Calculated properties

Calculations on LuCoC2 [P4/nmm] with r2SCAN+rVV10 yield a formation energy of -0.40 eV/atom.
With SevenNet-0 (machine-learned potential), we obtain for Hg2Sn2S3Te [Cm] a formation energy of -0.24 eV/atom.